Simulation summary

When magnesium nickel oxide (MgNi2O4) (No. 88) is calculated with PBE, the magnetic moment per atom is 0.29 μB/atom.
We ran PBEsol on ordered LiFeP0.5Sb0.5 (No. 99) and found that its magnetic moment per atom is 0.09 μB/atom.
We ran r2SCAN on the (001) face of MnAu2 intermetallic (No. 139) (slab thickness = 17.4 Å) and found that its magnetic moment per atom is 1.46 μB/atom.
We ran LAK on niobium vanadium oxide (Nb3VO8) (No. 71) and found that its magnetic moment per atom is 0.33 μB/atom.
We ran PBEsol on the (100) face of titanium niobium oxide (TiNbO4) (No. 119) (slab thickness = 5.9 Å) and found that its magnetic moment per atom is 0.02 μB/atom.
When a 2D slab of CrSeTe (No. 156) (3 monolayers) is calculated with r2SCAN, the magnetic moment per atom is 0.81 μB/atom.
When the (001) face of CoPd intermetallic (No. 12) (slab thickness = 4.4 Å) is calculated with BLYP, the magnetic moment per atom is 1.16 μB/atom.
When a (111) film of Ni3Fe (about 10 Å thick, with Pt for the outermost Ni) is calculated with PBEsol, the magnetic moment per atom is 1.15 μB/atom.